Calculated properties

At the r2SCAN level, RbTiF4 [P4/nmm] shows a density of 3.67 g/cc, an energy above the lowest-energy combination of other phases of -38 meV per atom and a crystal binding energy relative to isolated atoms of 4.99 eV atom⁻¹. According to HSE06, Cs<sub>2</sub>MnS<sub>2</sub> [Ibam, orthorhombic] has a computed band gap E<sub>g</sub> of 3.4 eV. At the r²SCAN+rVV10 level, SnMo3SiN5 [P2/m] shows a density of 6.84 g/cc, an energy above the lowest-energy combination of other phases of 68 meV per atom, a crystal binding energy relative to isolated atoms of 5.73 eV atom⁻¹ and a Fermi-level density of states of 0.20 per eV per atom. According to r²SCAN+rVV10, CaAgAs [Pnma, orthorhombic] has a net spin moment of 0.0 μB/atom. At the r2SCAN level, Ba<sub>2</sub>Y<sub>2</sub>S<sub>5</sub> [P2/m, monoclinic] shows a computed E<sub>g</sub>^dir of 1.19 eV. According to PBEsol+DMFT at 600 K with a fixed double counting, paramagnetic, Fe4O5 [Cmcm] (double counting: fixed, bands: pbesol, kelvin: 600) has a DMFT-calculated electronic gap of the paramagnet of 0.0 eV, a maximum single-axis long-lived local moment of the paramagnetic phase from DMFT of 4.05 μB and a largest unscreened (instantaneous) local moment along one axis within DMFT of 4.11 μB. At the r²SCAN+rVV10 level, AuScTe<sub>3</sub> [Pnma, orthorhombic] shows a mean atomic volume of 29 Å³ per atom. At the the RPA on the volume (on r²SCAN's orbitals) level, Mg<sub>5</sub>Te<sub>4</sub>S [I-4, tetragonal] shows an equilibrium volume V<sub>0</sub> within the random phase approximation (RPA) of 30.81 Å³ per atom. According to r²SCAN+rVV10, ErYO<sub>2</sub>(SeO<sub>4</sub>) [I4<sub>1</sub>/a, tetragonal] has a density of 6.49 g/cc and an energy above the lowest-energy combination of other phases of -7 meV per atom. According to r2SCAN, CuIn<sub>2</sub>Ge<sub>2</sub>N<sub>5</sub> [Pmmm, orthorhombic] has a computed band gap E<sub>g</sub> of 0.0 eV. According to r²SCAN+U, Cu<sub>2</sub>FeRh<sub>3</sub>O<sub>7</sub> [P6<sub>3</sub>/mmc, hexagonal] (remark: the magnetic order is undecided) has a net spin moment of 0.0 μB/atom. According to r²SCAN, by a search for non-collinear orders, Ba<sub>3</sub>SrMg<sub>2</sub>Ir<sub>2</sub>O<sub>12</sub> [Pn-3m, cubic] has a total magnetic moment allowing for noncollinear order of 0.00 μB per formula unit. According to r2SCAN, Ge2IrO6 [Pmn21] has a net spin moment of 0.0 μB/atom. At the HSE06 level, La<sub>3</sub>Sc<sub>2</sub>AlO<sub>9</sub> [C2/c, monoclinic] shows a computed band gap E<sub>g</sub> of 5.6 eV. According to r2SCAN, MnO2 [Pbcn] has a density of 5.33 g/cc, an energy above the lowest-energy combination of other phases of 16 meV per atom and a crystal binding energy relative to isolated atoms of 4.96 eV atom⁻¹. When MnO2 (phase not stated) is measured, the cohesive energy is 1299.1 kJ/mol (298 K). When MnO2 (pyrolusite, P42/mnm) is measured, the density is 5.233 g/cm³. At the r2SCAN level, TiNb<sub>2</sub>Al [F-43m, cubic] shows an incompressibility of 152 GPa. At the r2SCAN level, Hf<sub>3</sub>BN<sub>5</sub> [P2/m, monoclinic] shows a density of 9.86 g/cc, an energy above the lowest-energy combination of other phases of 112 meV per atom, a crystal binding energy relative to isolated atoms of 7.12 eV atom⁻¹ and a Fermi-level density of states of 0.08 per eV per atom. According to r²SCAN+U, Ni<sub>3</sub>TiO<sub>5</sub> [P3, trigonal] has a density of 5.78 g/cc and an energy above the lowest-energy combination of other phases of 57 meV per atom. According to r2SCAN, the Tl<sub>2</sub>SnGeTe<sub>4</sub>(110) surface [I-42m, tetragonal] has a VBM depth below vacuum of 3.9 eV. According to r2SCAN, the Ti<sub>2</sub>NiB<sub>3</sub>(111) surface [Pmmm, orthorhombic] (NSP calculation) has an electron work function of 4.4 eV. At the r2SCAN level, LaYH<sub>4</sub> [P4/nmm, tetragonal] shows a net spin moment of 0.0 μB/atom. At the AFQMC on cohesion (against r²SCAN+rVV10) level, AgInSe<sub>2</sub> [P3m1, trigonal] shows a cohesive energy correction ΔE<sub>coh</sub> from AFQMC of -0.13 eV atom⁻¹. According to r2SCAN, MnPd<sub>4</sub>Te [I4/mmm, tetragonal] has a net spin moment of 0.0 μB/atom. According to r²SCAN+rVV10, Mn<sub>2</sub>VSbTe<sub>2</sub> [Cmcm, orthorhombic] has an E<sub>AFM</sub> − E<sub>FM</sub> at the same geometry of -93.3 meV per magnetic atom, a Δ(E<sub>AFM</sub> − E<sub>FM</sub>) per +1% volumetric strain of 3.23 meV per magnetic atom and a ratio of local moment magnitudes in the ferromagnetic state to those in the antiferromagnetic state of 1.02. At the r²SCAN+U level, TiTc2O6 [Pbcn] (no spin) shows a ΔE<sub>f</sub> of -2.2 eV atom⁻¹. At the r2SCAN level, Ta<sub>5</sub>B<sub>3</sub> [Cmcm, orthorhombic] shows a ΔE<sub>f</sub> of -0.7 eV atom⁻¹. According to r²SCAN+U, Mo<sub>2</sub>O<sub>3</sub> [Pbca, orthorhombic] has a site magnetic moment (max.) of 1.71 μB and a magnetisation μ<sub>0M</sub> of 0.00 T. At the r2SCAN level, K<sub>2</sub>Ba<sub>2</sub>SCl<sub>4</sub> [Cm, monoclinic] shows a ΔE<sub>f</sub> of -2.5 eV atom⁻¹. According to r2SCAN, the orthorhombic CaCl<sub>2</sub>(100) surface [Pnnm, orthorhombic] (remark: perhaps lowered by a distortion) has a γ<sub>surf</sub> of 0.3 J/m2. According to r²SCAN+rVV10, FeGeS<sub>2</sub> [Pmn2<sub>1</sub>, orthorhombic] has a ΔE<sub>f</sub> of -0.4 eV atom⁻¹. At the r²SCAN+rVV10 level, the In<sub>2</sub>Ge<sub>2</sub>Te(215) surface [I4<sub>1</sub>/amd, tetragonal] shows a γ<sub>surf</sub> of 0.6 J/m2. According to r2SCAN, Sr<sub>3</sub>PtN<sub>2</sub>S<sub>2</sub> [P2<sub>1</sub>/c, monoclinic] has a computed band gap E<sub>g</sub> of 0.0 eV.